[PET-OMAD-S (machine-learned potential)] ZnPt3Ca2 in R-3m: bulk modulus B = 120 GPa
[PBEsol] ordered Cd0.5Zn0.5Te in Pmc2_1, sheared by +1.5% between the [100] and [001] axes (remark: doubtful): mean electronic dielectric constant ε∞ = 8.761, directionally averaged long-wavelength refractive index = 2.960
[HSEsol] 2H-tantalum disulfide, under biaxial strain of +1.5% in the (0001) plane: DOS within ~0.2 eV of EF = 0.658 states/eV per atom
[r2SCAN] beta-zirconium monosilicide in Cmcm, +3% biaxial strain in (010), no Poisson relaxation: lowest zone-center optical phonon frequency (negative if imaginary) = 135.4 cm⁻¹
[optB88-vdW] ordered Sn0.5Si0.125Ge0.375 in R3m: DOS within ~0.2 eV of EF = 0.138 states/eV per atom
[PET-MAD-S 1.6 (machine-learned potential)] Ga3InNAs3 in Amm2: volume per atom = 21 Å³ per atom
[r2SCAN] InVTa in Imma: lowest zone-center optical phonon frequency (negative if imaginary) = 43.67 cm⁻¹
[r2SCAN] TiP4 in C2/m: ρ_calc = 3.352 g/cc, average nearest-neighbour interatomic distance = 2.253 Å, a = 10.14 Å, b-axis length = 3.330 Å, c = 5.296 Å, lattice parameter β (conventional cell) = 107.9 °